Calculated properties

compound & space group & case & theory & remark & result & experiment \\
\hline
BaNdO(BO$_3$) & No. 187 & - & hybrid DFT (HSE06) & 4f levels left out & calculated least direct gap 4.79 eV & - \\
strontium tin arsenide SrSnAs & No. 129 & - & DFT (r2SCAN) & - & resistivity at 300 K of a square wire 8 nm wide in r2SCAN 69.6 μΩ cm & - \\
potassium tin antimonide KSnSb & No. 156 & - & r²SCAN+rVV10 & - & density-of-states mass of the electrons 0.87 mₑ; electron mass in the lightest direction 0.20 mₑ; electron mass in the heaviest direction 0.36 mₑ; electrons' distance to the next band at their edge 1.73 eV; density-of-states mass of the holes 0.88 mₑ; hole mass in the lightest direction 0.14 mₑ & - \\
magnesium platinum silicide MgPtSi & No. 62 & - & r²SCAN+rVV10 & - & share of sunlight that a flat surface absorbs 43 %; plasmonic quality −ε1/ε2 at 633 nm 0.31; reflectance at 633 nm 61 %; transmittance of daylight through a film 10 nm thick 32 %; contrast of the reflectance between polarisations at 633 nm 13 points & - \\
strontium bismuth oxide SrBi$_2$O$_6$ & No. 162 & temperature: 300 & Boltzmann equation in PET-MAD, on a structure that the potential relaxed and DFT didn't & - & mean lattice thermal conductivity at 300 K by the Boltzmann equation in a learned potential 6.00 W/(m K); lattice thermal conductivity in its best direction at 300 K by the Boltzmann equation in a learned potential 7.16 W/(m K); lattice thermal conductivity in its worst direction at 300 K by the Boltzmann equation in a learned potential 3.68 W/(m K); ratio of the best direction's lattice thermal conductivity to the worst's at 300 K by the Boltzmann equation in a learned potential 1.95; mean lattice thermal conductivity with one isotope of each element at 300 K by the Boltzmann equation in a learned potential 6.01 W/(m K); mean width of the phonons, as a share of their frequency, at 300 K by the Boltzmann equation in a learned potential 1.2 % & - \\
potassium sodium copper phosphide KNa$_2$Cu$_3$P$_2$ & No. 166 & - & HSE06 with spin-orbit coupling & - & excess of the least direct gap over the band gap by HSE06 with spin-orbit coupling 0.04 eV; narrowing of HSE06's band gap by spin-orbit coupling 0.01 eV & - \\
monoclinic Li3InCl6 & C2/m & - & hybrid DFT (HSE06) & - & calculated least direct gap 5.21 eV & - \\
lutetium aluminum molybdenum oxide LuAlMoO$_6$ & No. 150 & - & a learned potential, on a structure that the potential relaxed and DFT didn't & - & volume by a learned potential, on a structure that it relaxed and DFT didn't 11.01 Å³ per atom; formation energy by a learned potential, on a structure that it relaxed and DFT didn't -2.922 eV per atom; energy above rivals by a learned potential, on a structure that it relaxed and DFT didn't 100 meV per atom & - \\
SnAs$_2$Se$_4$ & No. 166 & - & r²SCAN+rVV10 & - & density 5.79 g/cm³; energy above competing phases 80 meV/atom; cohesive energy 3.09 eV/atom & - \\
rubidium yttrium oxide RbYO$_2$ & No. 166 & - & hybrid DFT (HSE06) & - & calculated band gap 5.16 eV & - \\
potassium aluminum molybdenum oxide KAlMo$_2$O$_8$ & No. 148 & - & DFT (r2SCAN) & - & density 3.54 g/cm³; energy above competing phases 34 meV/atom; cohesive energy 5.61 eV/atom & KAlMo2O8 (P-3m1): density 3.4 g/cm³ (X-ray density) \\
Li$_2$LaIn intermetallic & No. 194 & - & DFT (r2SCAN) & - & density 4.71 g/cm³; energy above competing phases 114 meV/atom; cohesive energy 2.66 eV/atom; states at Fermi level 0.48 per eV per atom & - \\
rutile TiO$_2$ & - & - & DFT (r2SCAN) & - & density 4.25 g/cm³; energy above competing phases 14 meV/atom; cohesive energy 6.77 eV/atom & density 4.25 g/cm³ (rutile, from X-ray cell), cohesive energy 458 kcal/mol (rutile) \\
LiLaSn$_2$ intermetallic & No. 63 & - & DFT (PBEsol) & - & phonon-limited resistivity at 300 K along the best direction 32.75 μΩ cm; ratio of the highest to the lowest resistivity by direction 4.10; phonon-limited resistivity at 77 K by Ziman's formula 9.54 μΩ cm; rise of the phonon-limited resistivity with temperature at 300 K 0.35 % per K; Drude lifetime of the electrons at 300 K 11.6 fs; plasma energy in PBEsol 3.06 eV & - \\
Hg2NbCl7 & Cc & - & DFT (r2SCAN) & - & volume 28.3 Å³/atom & - \\
Sr$_2$ScPO$_2$ & No. 139 & - & hybrid DFT (HSE06) & - & calculated band gap 0.19 eV & - \\